First-principles data

Crystal & Symmetry & System & Method & Remark & Result \\
\hline
NiAg2 & Fmmm & - & MACE-MPA-0 (machine-learned potential) & - & volume per atom 15.6 Å3/atom \\
ordered Ba$_{1.25}$Sr$_{0.75}$ZnS$_{3}$ & Pm, no. 6 & - & PBE & - & E$_{f}$ -1.66 eV per atom \\
NbO$_{6}$RuSr$_{2}$ & I4/m, no. 87 & neutral oxygen vacancy (6-fold site), 30-atom cell, from the pure elements & MS2 & doubtful: it includes the strain energy of another functional's geometry & formation energy 5.14 eV \\
HfSSe & C2/m, no. 12 & sheet, 1 layer & r2SCAN+D3(BJ) & doubtful: the k-points may have missed a band edge, or a crossing of bands & m$_{e}$* 0.41 mₑ \\
Ge2SeS & - & sheet & r2SCAN & - & VBM depth below vacuum 4.82 eV \\
Cd2Hg3SeTe4 & Imm2 & (100) surface, 9.1 Å film & HSE06 & - & computed electronic band gap 1.56 eV \\
CdNaP & P6$_{3}$mc, no. 186 & neutral interstitial phosphorus, 24-atom cell & LAK & - & computed widest gap in the density of states around E$_{F}$ 0.630 eV; computed energy of the lowest unoccupied state relative to the highest occupied state 0.000 eV \\
orthorhombic NbHfV$_{2}$O$_{8}$ & C222 & - & PBEsol & doubtful: the cell and its end members may not have kept one structure & formation energy referenced to the C222 phases of NbHf$_{3}$O$_{8}$ and NbV$_{3}$O$_{8}$ -0.319 meV/atom \\